| Formula | Symmetry | Case | Functional | Remark | Result |
|---|---|---|---|---|---|
| borophosphosilicate glass with three B and two P to 14 Si (modelled as Si28B6P4O75) | - | reaction Si-O + HF → Si-F + H-O of one molecule with one Si-O bond, at one 1.6 Å bond picked for a low transition state, with the attacked Si bonded to 4 O, and the leaving O to 2 Si at an angle of 138° to the bond | PBE0-D3(BJ) on r2SCAN+rVV10 geometries | the same calculation in r2SCAN+rVV10 missed its lab check on reaction energies; the glass is a bond-switching model | ΔE_rxn (vs. free molecule + empty glass, negative = favourable) -0.18 eV |
| the gas-phase dissociative ionization e⁻ + VO2 → VO⁺ + O + 2 e⁻ | - | - | PBE0-D3(BJ)//ωB97X-D3(BJ) | not checked against measurements | thermodynamic threshold energy at 0 K 12.63 eV |
| gaseous InMe(SiMe3)⁻ | - | anion of: methyl(trimethylsilyl)indium | ωB97M-V//ωB97X-D3(BJ) | - | multiplicity of the most stable spin state 1 |
| Si in place of one Mo atom 1.2 Å below the Si-terminated hexagonal MoSi2(10-11) surface | - | off-site relaxation of Si | BEEF-vdW on rescaled rev-vdW-DF2 geometries | the same calculation in rev-vdW-DF2 missed its lab check on pure metals | E_sub (Si replacing Mo, solid Si and Mo as references) 2.37 eV; seg. energy (ref. like site at depth 4.6 Å, negative favors this site) -1.88 eV |
| amorphous In-Ga-Zn-O (In:Ga:Zn = 2:1:1) | - | In atom (with a share of the trapped electrons; neighbours O at 2.11, 2.13 and 2.31 Å; nearest metal In at 2.95 Å; 3.27 Å from the defect) at interstitial H (charge -1; as a hydroxyl; nearest metals In at 2.4 Å, In at 2.6 Å, Zn at 2.6 Å, In at 2.6 Å and In at 3.3 Å) | DFT (r2SCAN) | not checked against measurements; a learned potential made the glass; it may ionize in a larger cell; metals trap two of the electrons, and in HSE06 such forms are almost never as stable as charge +1; without the cell's charged background, about 0.2 eV higher per unit of positive charge; with the core hole its sign may differ | In 1s BE shift (initial state only) vs. mean In BE of the defect-free film 0.40 eV; In 1s binding energy shift in the initial-state approximation, relative to the same atom without the defect 0.16 eV |
| monoclinic HfO2 | #14 | B_Hf, charge state -1, B relaxed off-center, resembling an interstitial–vacancy pair | DFT (PBEsol) | - | d(B–Hf) for the nearest Hf atom among the neighbours of B and of its original site 2.53 Å; B–Hf bond-stretching force constant (closest Hf atom among the neighbours of B and of its original site) 7.5 eV/Å²; interatomic distance between B and the 4th nearest of the oxygen atoms neighboring it or its starting position 2.58 Å; B–O bond-stretching force constant (4th closest O atom among the neighbours of B and of its original site) -0.9 eV/Å²; interatomic distance between B and the 5th nearest of the oxygen atoms neighboring it or its starting position 3.10 Å; B–O bond-stretching force constant (5th closest O atom among the neighbours of B and of its original site) -0.9 eV/Å² |
| wurtzite AlN | P63mc | As on N's site, neutral, averaged over directions | PBEsol (partly with r2SCAN force constants) + T-matrix and Boltzmann transport | the same calculation in r2SCAN missed its lab check | defect concentration n_d that lowers κ_L by 10% at 300 K 2.7e+18 cm⁻³; defect concentration n_d that lowers κ_L by 50% at 300 K 5.1e+19 cm⁻³ |
| the reaction CuO(Cp)* → Cu(Cp)* + O* on Cu(111) | - | - | harmonic transition-state theory on optB88-vdW//rev-vdW-DF2 | the same calculation in rev-vdW-DF2 missed its lab check on barriers; the saddle has no imaginary mode on a rigid slab | base-10 logarithm of the forward reaction rate constant in s⁻¹ at 200 °C 8.9; base-10 logarithm of the forward reaction rate constant in s⁻¹ at 300 °C 9.5; base-10 logarithm of the forward reaction rate constant in s⁻¹ at 400 °C 9.9; log10 k_b (s⁻¹ per site, unit coverages) at 300 °C 10.6 |
| gaseous BHEt⁻ | - | singlet, anion of: ethylhydridoboron | PBE0-D3(BJ)//ωB97X-D3(BJ) | a ground state's spin is unsure | singlet–triplet electronic energy gap (E_T − E_S) -0.01 eV |
| one Mo atom on free-standing monolayer 1H-WS2 with a vacancy of one W and three of its S neighbours (cut from the upper face) | - | at the transition state for passing through | r2SCAN+rVV10 | the spin state depends on the k-mesh; the top is a crossing of two electronic states | Hirshfeld magnetic moment of Mo 0.20 μB; M_tot 2 μB |
| gas-phase dissociative electron attachment e⁻ + Mo(EtCp)(CO)(NO) → Mo(EtCp)(CO)⁻ + NO | - | - | PBE0-D3(BJ)//ωB97X-D3(BJ) | not checked against measurements; a ground state's spin is unsure | thermodynamic threshold energy at 0 K 2.58 eV |
| gaseous Bi(NMe2)2 | - | name: bis(dimethylamido)bismuth | ωB97M-V without VV10//ωB97X-D3(BJ) | - | dipole moment 0.91 D |
| amorphous Al2O3 with 7.2 OH per nm² | - | reaction O-H* + SiH3(nBu) → O-SiH2(nBu)* + H2 (SiH3(nBu) = butylsilane), 1.11 nm² cell, gas at 10 Pa | transition-state theory on HSE06-D3(BJ)//r2SCAN+rVV10 | r2SCAN+rVV10 missed its lab check on sticking probabilities; a higher saddle may lie on the way; includes a surface proton's move; one patch of a glass that a learned potential made; the slab has a lower form | Arrhenius parameter E_a for the rate constant from the adsorbed state at 250 °C 0.78 eV; log10 k_fwd (k_fwd in s⁻¹, adsorbed reactant) at 250 °C 3.5 |
| amorphous In-Ga-Zn-O (In:Ga:Zn = 4:1:1) | - | O atom (bonded to 1 In, 1 Ga and 1 Zn; 3.31 Å from the defect) at an O vacancy (charge +2; the missing O was bonded to 3 In and 1 Ga; nearest metals Ga at 1.6 Å, In at 2.1 Å, In at 2.5 Å, In at 2.8 Å and In at 3.3 Å) | HSE06 on r2SCAN geometries | such values missed their lab check; a learned potential made the glass | ¹⁷O quadrupolar coupling constant C_Q 3.93 MHz |
| Ir ad-cluster of 6 atoms on Co(0001) | - | lowest total energy among the structures sampled, no cluster-surface reaction | RPBE | the same calculation in r2SCAN+rVV10 missed its lab check; a larger cell may hold a lower, longer shape; rests on an intact structure that is metastable against reacting with the surface | single-atom removal energy, referenced to an isolated adatom on the surface 1.54 eV; energy required to break up into separate 4- and 2-atom clusters on the surface 1.94 eV |
| clean (0001) surface of ruthenium | - | reaction [C6H17N2Si]* + Ta(NMe2)5 → NMe2* + [C6H17N2Si]Ta(NMe2)4* (Ta(NMe2)5 = pentakis(dimethylamido)tantalum) at a full inhibitor layer of bis(dimethylamino)dimethylsilane (bound by SiMe2(NMe2)2 → SiC6H17N2* + ½ H2; 1.9 per nm²), less one molecule per cell,, 1.57 nm² slab cell, gas phase at 10 Pa | transition-state theory on rev-vdW-DF2//r2SCAN+rVV10 | not checked against measurements; a structure isn't fully relaxed; from a constrained structure, not a true saddle; the final products' energy is unknown; with estimated vibrations | log10(r_net / s⁻¹) per site at 150 °C, competing reactions neglected -31.5; log10(r_net / s⁻¹) per site at 250 °C, competing reactions neglected -26.8; log10(r_net / s⁻¹) per site at 350 °C, competing reactions neglected -23.6 |
| amorphous indium-zinc oxide (1:2 In:Zn) | - | O atom (bonded to 3 In and 1 Zn at 1.95 to 2.26 Å), sample 1, generated by quenching, no defect introduced | LAK on r2SCAN geometries | such values missed their lab check; a learned potential made the glass | ¹⁷O quadrupolar coupling constant C_Q 2.33 MHz |
| interstitial H near the interfaces of the Hf0.5Zr0.5O2/SiO2/Si(001) structure | - | 4.8 Å into the amorphous Hf0.5Zr0.5O2 from interface 2, the first interface of SiO2 with Hf0.5Zr0.5O2, bonded to 1 O at charge +1, bonded to 1 Hf + 2 Zr at charge -1 | TASK | one site in one model; the H stays a proton, with its electrons on the stack's own atoms; the same calculation in HSE06 missed its lab check | spacing of the (q/q−1) and (q+1/q) charge transition levels, U_eff = ε(q/q−1) − ε(q+1/q), at q = 0 -2.36 eV |
| amorphous In-Ga-Zn-O (In:Ga:Zn = 5:1:6) | - | O atom (neighbours In at 2.09 Å (which has 4 O), In at 2.15 Å (5 O), In at 2.21 Å (5 O), In at 2.44 Å (6 O); 1.77 Å from the defect) at an O vacancy (charge +2; the missing O was bonded to 4 In; nearest metals In at 1.7 Å, In at 2.1 Å, In at 2.3 Å, In at 2.5 Å and Zn at 3.2 Å) | r2SCAN with half a core hole | such values missed their lab check; a learned potential made the glass; includes a lasting rearrangement of the glass | O K-edge absorption onset shift relative to the same atom without the defect -0.18 eV; O K-edge XANES centroid shift (same atom, with defect minus without) -0.28 eV |
| decomposition of chemisorbed or physisorbed CHCHCHCHCH to surface-bound CHCHCHCCH and H on Co/Si-terminated CoSi(100) | - | - | RPBE//rev-vdW-DF2 | not checked against measurements | reaction energy at infinite separation of the adsorbed species 0.82 eV |
| Pca2₁ Hf0.5Zr0.5O2 with 6.25% Ga on cation sites and 3.12% F on anion sites | - | σ = 0, one Hf15Zr15Ga2O62F2 SQS supercell, coherent polarization reversal with polar/spacer layer exchange | DFT (PBEsol) | the same calculation in r2SCAN+rVV10 missed its lab check; another path to the same state is lower; real films switch at far lower fields | ideal coercive field from the steepest point of the switching energy profile, forward 14.5 MV/cm; intrinsic coercive field for backward switching, from the steepest slope of the energy path 9.8 MV/cm |
| low-density a-InGaZnO4 (ρ = 5.24 g/cm³) | - | Zn atom (bonded to 4 O at 1.88 to 1.98 Å), sample 4, generated by quenching, no defect introduced | LAK on r2SCAN geometries | such values missed their lab check; a learned potential made the glass | electric quadrupole interaction constant C_Q(⁶⁷Zn) 19.8 MHz |
| the gas-phase dissociative ionization e⁻ + Rh(acac)(CO) → Rh(CO)⁺ + acac + 2 e⁻ | - | acac: acetylacetonato | ωB97M-V//ωB97X-D3(BJ) | not checked against measurements | thermodynamic threshold energy at 0 K 11.00 eV |
| bare TiN(100) surface | - | full inhibitor layer of trimethylamine (bound by NMe3 → C3H8N* + ½ H2), 1.78 nm² slab cell, inhibitor loading 2.8 molecules/nm² | rev-vdW-DF2//r2SCAN+rVV10 | r2SCAN+rVV10 missed its lab check on layers' densities and losses; its electronic state is in doubt; this layer may not form | mean ΔE_r per molecule -0.26 eV; energy change on re-adsorption of the most loosely bound inhibitor molecule -0.17 eV |